| Formula | Symmetry | Case | Method | Surface energy [J/m²] |
|---|---|---|---|---|
| (10-10) Pb2Sn4S3Se3 surface | P-3m1, No. 164 | 10.8 Å film | r²SCAN | 0.26 |